With a mean-field microkinetic model on optB88-vdW//rev-vdW-DF2 (worse than guessing on published processes), we obtain for thermal ALD of Ru on Ru(0001) from Ru(acac)3, then O2, then NH3 (doses: 10 Pa for 2 s then 100 Pa for 10 s then 100 Pa for 10 s, with 5 s purges, acac: acetylacetonate) (remark: this model missed its lab check; the model has no sink for the precursor's carbon, so any that stays limits growth) a lower bound of the atomic layer deposition temperature window, scanned over 50–400 °C of 200 °C.